{"compound": "zinc-blende AlAs", "space_group": "F-43m", "measured": "Grüneisen parameter 0.66 (high-temperature value, thermal expansion), linear thermal expansion coefficient 5.2 10⁻⁶/K (sphalerite, 300 to 1100 K, mean, from lattice parameter data)", "method": "r2SCAN+rVV10, quasi-harmonic to first order", "r²SCAN mean coefficient of linear thermal expansion (CLTE) between 300 and 1000 K [ppm/°C]": 5.0, "isochoric temperature derivative of pressure at room temperature from r2SCAN [MPa/K]": 0.97, "Grüneisen γ (300 K, r²SCAN)": 0.61, "average linear CTE at room temperature (r2SCAN) [ppm/°C]": 4.2}
{"compound": "wurtzite MgTe", "method": "r2SCAN+rVV10, quasi-harmonic to first order", "r²SCAN mean coefficient of linear thermal expansion (CLTE) between 300 and 1000 K [ppm/°C]": 5.8, "isochoric temperature derivative of pressure at room temperature from r2SCAN [MPa/K]": 0.59, "Grüneisen γ (300 K, r²SCAN)": 0.50, "average linear CTE at room temperature (r2SCAN) [ppm/°C]": 5.1}